{"compound": "Ti3MoCo2", "space_group": "P4/mmm", "system": "(101) surface, 5.7 Å film", "method": "GGA-PBEsol", "density of states within about 0.2 eV of the Fermi energy [states/eV per atom]": 1.208}
{"compound": "TaSn2", "space_group": "P6222", "system": "(0001) face, 9.8 Å film", "method": "HSE", "density of states within about 0.2 eV of the Fermi energy [states/eV per atom]": 0.754}
{"compound": "MnFe2Ni2", "space_group": "R-3m", "system": "(0001) face, 12.0 Å film", "method": "r²SCAN", "density of states within about 0.2 eV of the Fermi energy [states/eV per atom]": 0.785, "spin polarization near E_F [%]": -64.15, "max. atomic spin moment m_s [μB]": 3.760}
{"compound": "Ni8Sn2Sb", "space_group": "Immm", "system": "(0 0 1) face, 16.4 Å film", "method": "HSE", "density of states within about 0.2 eV of the Fermi energy [states/eV per atom]": 0.404}
{"compound": "ZrAu2Ga", "space_group": "Fm-3m", "system": "(110) surface, 4.6 Å film", "method": "r2SCAN+SOC", "density of states within about 0.2 eV of the Fermi energy [states/eV per atom]": 0.730}
{"compound": "VW2Si6", "space_group": "I4/mmm", "method": "GGA-PBEsol", "density of states within about 0.2 eV of the Fermi energy [states/eV per atom]": 0.272, "modulus of rigidity (Hill average) [GPa]": 179.1, "Hill-averaged Young's modulus [GPa]": 421.0, "c11 [GPa]": 364.4, "c12 [GPa]": 157.3, "c13 [GPa]": 99.09}
{"compound": "TiCoGeSi", "space_group": "Pmn21", "system": "(100) surface, 7.6 Å film", "method": "r2SCAN+rVV10", "density of states within about 0.2 eV of the Fermi energy [states/eV per atom]": 0.685}
{"compound": "Sc2NiAs", "system": "(010) film, about 9 Å thick (on the ordered crystal's own axes)", "method": "GGA-PBEsol", "remark": "doubtful: the cells may be in different spin or electronic states, so their differences needn't come from the stated change", "density of states within about 0.2 eV of the Fermi energy [states/eV per atom]": 1.008}
{"compound": "V2CGe MAX phase", "system": "(11-20) face, 5.9 Å film", "method": "r2SCAN+D3(BJ)-ATM", "density of states within about 0.2 eV of the Fermi energy [states/eV per atom]": 0.713}
{"compound": "SrCuZn3", "space_group": "Cmcm", "system": "(1 0 0) face, 6.0 Å film", "method": "HSE", "density of states within about 0.2 eV of the Fermi energy [states/eV per atom]": 0.392}
{"compound": "MgMnRhPt", "space_group": "F-43m", "system": "(110) surface, 6.5 Å film", "method": "HSE", "density of states within about 0.2 eV of the Fermi energy [states/eV per atom]": 0.338, "spin polarization near E_F [%]": -15.48, "max. atomic spin moment m_s [μB]": 4.385}
{"compound": "VCr3", "space_group": "Cmcm", "system": "(010) surface, 8.0 Å film", "method": "HSE", "density of states within about 0.2 eV of the Fermi energy [states/eV per atom]": 0.623}